First-principles data

With ωB97M-V with measured sublimation enthalpies and rev-vdW-DF2's formation energy of the solid, we obtain for the reaction Cu(hfac)2(g) + 5/2 [AlH(CH3)2]3(g) → CuAl(s) + Al(hfac)(CH3)2(g) + 11/2 AlH2(CH3)(g) + 7/2 CH3CCH(g) + 2 CO(g) + 6 HF(g) (hfac: hexafluoroacetylacetonate) (remark: this method missed its lab check) a reaction enthalpy ΔH at T = 298 K of 11.01 eV.

Calculations on the reaction In(dmae)* + 2 F* → In vacancy + InF2(dmae)(g) (dmae = 2-dimethylaminoethoxide) at a top In atom (originally bonded to 3 O and 3 F) on fluorinated In2O3(111) surface of the bixbyite phase at a F coverage of 3.4 nm⁻² (A = 1.78 nm² per surface cell) with rev-vdW-DF2//r²SCAN+rVV10 (remark: not checked against measurements) yield an etch product desorption energy of 5.36 eV.

Calculations on the reaction Ru(dmbd)(CO)2* → Ru(CO)2* + dmbd* on Al/Ru-terminated RuAl(110) (dmbd: 2,3-dimethylbutadiene) with RPBE//rev-vdW-DF2 (remark: the saddle is mainly another motion than the bond's breaking) yield an Ea from the adsorbed reactant of 1.52 eV.

With HSE06 on r²SCAN geometries, we obtain for an O atom (bonded to 2 In and 1 Ga; 2.52 Å from the defect) at interstitial H (charge -1; as a hydroxyl; nearest metals Ga at 2.3 Å, In at 2.4 Å, Ga at 2.6 Å, In at 2.6 Å and In at 3.4 Å) in amorphous In-Ga oxide (In:Ga = 3:1) (remark: such values missed their lab check; a learned potential made the glass; it may ionize in a larger cell; metals trap two of the electrons, and in HSE06 such forms are almost never as stable as charge +1) a C_Q (e²qQ/h) of ¹⁷O of 6.02 MHz.

Calculations on the reactant complex of the gas-phase ligand exchange TaH(CH3)2Cl2 + AlH3 → TaH2(CH3)Cl2 + AlH2(CH3) (singlet) with ωB97M-V//ωB97X-D3(BJ) (remark: not checked against measurements) yield a relative enthalpy at 298 K (vs. separated reactants) of -108.1 kJ/mol.

With r²SCAN ΔSCF, we obtain for the O atom (of those within 4 Å) whose 1s level changes most at an O vacancy holding one H (charge +1) in low-density amorphous structure of InGaZnO4 at 4.75 grams per cubic centimetre (remark: not checked against measurements; a learned potential made the glass; without the cell's charged background, about 0.2 eV higher per unit of positive charge; some sites include a lasting rearrangement of the glass) a mean O 1s core-level binding-energy shift over 24 sites (relative to the O mean in the defect-free film) of 0.27 eV, an O 1s BE shift vs. the defect-free film's O mean (lowest of 24 sites) of -0.29 eV and a highest O 1s core-level shift among 24 sites, relative to the mean O 1s binding energy of the defect-free film of 0.83 eV.

With PBEsol ΔSCF on HSE06 geometries, we obtain for an In atom (bonded to 2 O at 2.06 to 2.32 Å and 2 P at 2.52 to 2.55 Å; 2.6 Å from the defect's centre; 0.8 Å into the InP from the interface) at interstitial H (charge +1; at the interface) in a stack of In-terminated InP(001)/HfO2 heterostructure (remark: atoms' shifts narrowly missed their lab check; one small model of the interface) an In 3d CLS vs. the same atom with the defect absent of 0.31 eV, an In 3d initial-state shift referenced to the same atom without the defect of 0.38 eV and a contribution of final-state screening to the indium 3d XPS shift compared with the same atom without the defect of -0.07 eV.

Calculations on an N vacancy with added OH near the interface of Si3N4 on the polar faces of GaN (depth 1.2 Å in a-Si3N4 from interface 1 with the Ga face (0001) of GaN) with HISS (remark: one site in one model; a metastable level in HSE06; the passivant doesn't stay bonded at the defect; the same calculation in HSE06 missed its lab check) yield an Et − Ev (+2/+1), GaN of 3.17 eV and an Et − Ev (+1/0), GaN of 2.41 eV.